the gas-phase ion-pair formation e⁻ + AlH2(OH2) → AlH(OH2)⁺ + H⁻ + e⁻; ωB97M-V//ωB97X-D3(BJ) (remark: not checked against measurements); minimum energy thermochemically required for the reaction at 0 K: 8.26 eV
the gas-phase dissociative electron attachment e⁻ + TiCl(NH2)3 → Ti(NH2)3⁻ + Cl; r2SCAN-D4//ωB97X-D3(BJ) (remark: not checked against measurements; a ground state's spin is unsure); minimum energy thermochemically required for the reaction at 0 K: 4.87 eV
the gas-phase dissociative electron attachment e⁻ + BF3(SMe2) → BF3⁻ + Me2S; ωB97M-V//ωB97X-D3(BJ) (remark: not checked against measurements); minimum energy thermochemically required for the reaction at 0 K: 1.00 eV
gas-phase Cu(CO)2⁺ production via e⁻ + Cu(CO)3 → Cu(CO)2⁺ + CO + 2e⁻; r2SCAN-D4//ωB97X-D3(BJ) (remark: not checked against measurements); minimum energy thermochemically required for the reaction at 0 K: 7.86 eV
gas-phase dissociative ionization e⁻ + AlMeI2 → AlI2 + CH3⁺ + 2 e⁻; ωB97M-V//ωB97X-D3(BJ) (remark: not checked against measurements); minimum energy thermochemically required for the reaction at 0 K: 13.22 eV
the gas-phase dissociative ionization e⁻ + BHMeCl → BMeCl + H⁺ + 2 e⁻; B2GP-PLYP-D3(BJ)//ωB97X-D3(BJ) (remark: not checked against measurements); minimum energy thermochemically required for the reaction at 0 K: 17.94 eV
gas-phase SiCl(OH)⁺ production via e⁻ + SiCl(OH)2 → SiCl(OH)⁺ + OH + 2e⁻; r2SCAN-D4//ωB97X-D3(BJ) (remark: not checked against measurements); minimum energy thermochemically required for the reaction at 0 K: 12.77 eV
the gas-phase dissociative ionization e⁻ + PhPO3H2 → Ph⁺ + PO(OH)2 + 2 e⁻, parent molecule: phenylphosphonic acid; ωB97M-V//ωB97X-D3(BJ) (remark: not checked against measurements); minimum energy thermochemically required for the reaction at 0 K: 12.48 eV
the gas-phase dissociative electron attachment e⁻ + CoF(CO) → CoF⁻ + CO; PBE0-D3(BJ)//ωB97X-D3(BJ) (remark: not checked against measurements); minimum energy thermochemically required for the reaction at 0 K: 0.56 eV
gas-phase ion-pair formation e⁻ + SnMe3 → SnMe2⁺ + CH3⁻ + e⁻; ωB97M-V//ωB97X-D3(BJ) (remark: not checked against measurements); minimum energy thermochemically required for the reaction at 0 K: 9.27 eV
Cl-loss channel forming SiFI⁻ in DEA to gaseous SiFClI; B2GP-PLYP-D3(BJ)//ωB97X-D3(BJ) (remark: not checked against measurements); minimum energy thermochemically required for the reaction at 0 K: 1.71 eV
the gas-phase ion-pair formation e⁻ + ZnCpCl → ZnCp⁺ + Cl⁻ + e⁻; B2GP-PLYP-D3(BJ)//ωB97X-D3(BJ) (remark: not checked against measurements); minimum energy thermochemically required for the reaction at 0 K: 8.32 eV
dissociative ionization of gaseous TiCl(OH)2 into Ti(OH)2 + Cl⁺ + 2 e⁻ by electron impact; B2GP-PLYP-D3(BJ)//ωB97X-D3(BJ) (remark: not checked against measurements); minimum energy thermochemically required for the reaction at 0 K: 17.71 eV
the gas-phase dissociative ionization e⁻ + IrI2 → IrI + I⁺ + 2 e⁻; B2GP-PLYP-D3(BJ)//ωB97X-D3(BJ) (remark: not checked against measurements; includes a large, rough spin-orbit shift); minimum energy thermochemically required for the reaction at 0 K: 13.07 eV
gas-phase dissociative electron attachment e⁻ + GaMe2(NH2) → GaMe(NH2)⁻ + CH3; B2GP-PLYP-D3(BJ)//ωB97X-D3(BJ) (remark: not checked against measurements); minimum energy thermochemically required for the reaction at 0 K: 2.12 eV
gas-phase dissociative attachment (e + C2H5Cl → CH3⁻ + CH2Cl), parent molecule: chloroethane; ωB97M-V//ωB97X-D3(BJ) (remark: not checked against measurements); minimum energy thermochemically required for the reaction at 0 K: 3.73 eV
dissociative electron attachment to gas-phase V(O)H3 yielding O⁻ and VH3; B2GP-PLYP-D3(BJ)//ωB97X-D3(BJ) (remark: not checked against measurements); minimum energy thermochemically required for the reaction at 0 K: 5.45 eV
dipolar dissociation (DD) channel e⁻ + IrOF → F⁻ + [IrO]⁺ + e⁻ (gas phase); PBE0-D3(BJ)//ωB97X-D3(BJ) (remark: not checked against measurements); minimum energy thermochemically required for the reaction at 0 K: 11.06 eV
the gas-phase ion-pair formation e⁻ + Ge(OH)4 → Ge(OH)3⁺ + OH⁻ + e⁻; B2GP-PLYP-D3(BJ)//ωB97X-D3(BJ) (remark: not checked against measurements); minimum energy thermochemically required for the reaction at 0 K: 10.38 eV
the gas-phase ion-pair formation e⁻ + InF3(thf) → InF3⁻ + THF⁺ + e⁻, thf: tetrahydrofuran; B2GP-PLYP-D3(BJ)//ωB97X-D3(BJ) (remark: not checked against measurements); minimum energy thermochemically required for the reaction at 0 K: 8.24 eV
gas-phase dissociative ionization e⁻ + GaMe3(NMe3) → GaMe2(NMe3) + CH3⁺ + 2 e⁻; r2SCAN-D4//ωB97X-D3(BJ) (remark: not checked against measurements); minimum energy thermochemically required for the reaction at 0 K: 13.23 eV
gas-phase dissociative ionization e⁻ + GaMe2(OSiMe3) → GaMe2⁺ + OSiMe3 + 2 e⁻; r2SCAN-D4//ωB97X-D3(BJ) (remark: not checked against measurements); minimum energy thermochemically required for the reaction at 0 K: 10.65 eV
gas-phase dissociative electron attachment e⁻ + RhMeF → RhMe⁻ + F; r2SCAN-D4//ωB97X-D3(BJ) (remark: not checked against measurements); minimum energy thermochemically required for the reaction at 0 K: 3.05 eV
gas-phase ion-pair formation e⁻ + AlPhCl → AlPh⁺ + Cl⁻ + e⁻; ωB97M-V//ωB97X-D3(BJ) (remark: not checked against measurements); minimum energy thermochemically required for the reaction at 0 K: 7.47 eV
gas-phase ion-pair formation e⁻ + SnCl4(NMe3) → SnCl3(NMe3)⁺ + Cl⁻ + e⁻; r2SCAN-D4//ωB97X-D3(BJ) (remark: not checked against measurements); minimum energy thermochemically required for the reaction at 0 K: 6.35 eV
gas-phase dissociative electron attachment e⁻ + InH3(PMe3) → InH2(PMe3) + H⁻; ωB97M-V//ωB97X-D3(BJ) (remark: not checked against measurements); minimum energy thermochemically required for the reaction at 0 K: 2.39 eV
gas-phase dissociative ionization e⁻ + HfEtCl → HfCl⁺ + C2H5 + 2 e⁻; B2GP-PLYP-D3(BJ)//ωB97X-D3(BJ) (remark: not checked against measurements; the spin-orbit correction may lower a closed shell slightly too much); minimum energy thermochemically required for the reaction at 0 K: 9.92 eV
gas-phase dissociative ionization e⁻ + ScCl3(OMe2) → ScCl2(OMe2) + Cl⁺ + 2 e⁻; PBE0-D3(BJ)//ωB97X-D3(BJ) (remark: not checked against measurements); minimum energy thermochemically required for the reaction at 0 K: 18.13 eV
gas-phase dissociative ionization e⁻ + PGMEA → CH3CHOC(O)CH3 + CH2OMe⁺ + 2 e⁻, parent molecule: 1-methoxy-2-propyl acetate; PBE0-D3(BJ)//ωB97X-D3(BJ); minimum energy thermochemically required for the reaction at 0 K: 10.48 eV
the gas-phase dissociative ionization e⁻ + Si2H5 → SiH2 + SiH3⁺ + 2 e⁻; CCSD(T)//ωB97X-D3(BJ) (remark: not checked against measurements); minimum energy thermochemically required for the reaction at 0 K: 10.48 eV
gas-phase dissociative attachment (e + TiCl3(O2CH) → O2CH⁻ + TiCl3); B2GP-PLYP-D3(BJ)//ωB97X-D3(BJ) (remark: not checked against measurements); minimum energy thermochemically required for the reaction at 0 K: 0.69 eV
gas-phase dissociative ionization e⁻ + Ni(EtCp) → Ni⁺ + EtCp + 2 e⁻; CCSD(T)//ωB97X-D3(BJ) (remark: not checked against measurements; a large triples correction); minimum energy thermochemically required for the reaction at 0 K: 10.80 eV